First-principles data

bare Ru(0001), reaction Ru(EtCp)2 → C14H17Ru* + H* (by C-H scission; Ru(EtCp)2 = bis(ethylcyclopentadienyl)ruthenium) at a full inhibitor layer of 1-octanethiol (bound by OctSH → C8H17S* + ½ H2; 5.7 per nm²), 1.57 nm² cell, gas at 10 Pa; transition-state theory on optB88-vdW//r²SCAN+rVV10 (remark: not checked against measurements; from a constrained structure, not a true saddle; the final products' energy is unknown; the inhibitors move aside, over an unknown barrier; with estimated vibrations); common logarithm of the net per-site reaction rate in s⁻¹ at 150 °C, competition from other reactions ignored -98.3; common logarithm of the net per-site reaction rate in s⁻¹ at 250 °C, competition from other reactions ignored -79.8; common logarithm of the net per-site reaction rate in s⁻¹ at 350 °C, competition from other reactions ignored -67.2
pristine Cu(111), reaction [C4H9S]* + Hf(MeCp)2Me2 → Me* + [C4H9S]Hf(MeCp)2Me (Hf(MeCp)2Me2 = dimethylbis(methylcyclopentadienyl)hafnium) at a full inhibitor layer of butanethiol (bound by BuSH → C4H9S* + ½ H2; 6.1 per nm²), less one molecule per cell,, A = 1.48 nm², P = 10 Pa; transition-state theory on optB88-vdW//r²SCAN+rVV10 (remark: not checked against measurements; an inhibitor lifts off the surface, over an unknown barrier; from a constrained structure, not a true saddle; the final products' energy is unknown; with estimated vibrations); common logarithm of the net per-site reaction rate in s⁻¹ at 150 °C, competition from other reactions ignored -38.5; common logarithm of the net per-site reaction rate in s⁻¹ at 250 °C, competition from other reactions ignored -31.6; common logarithm of the net per-site reaction rate in s⁻¹ at 350 °C, competition from other reactions ignored -26.9